* orthorhombic Ba$_{2}$Sr$_{2}$Sn$_{3}$Si (Imm2): linear response in r2SCAN EPC constant λ calculated with r2SCAN 0.20
* Zr4Ni4TlPb3 (P-43m): linear response in r2SCAN EPC constant λ calculated with r2SCAN 0.27
* rhombohedral Li$_{2}$BaCd$_{2}$Ge$_{2}$ (R$\bar{3}$m): linear response in r2SCAN EPC constant λ calculated with r2SCAN 0.34
* epsilon-Au$_{3}$In: linear response in r2SCAN EPC constant λ calculated with r2SCAN 0.61